orthorhombic Fe3PtMn2 (space group Cmmm, no. 65), using the Fe3PtPd2 cell parameters by DFT (PBEsol) -> average nearest-neighbor distance ⟨d_NN⟩ 2.603 Å, ⟨d_NN⟩ (Mn site, 12-fold coordination) 2.650 Å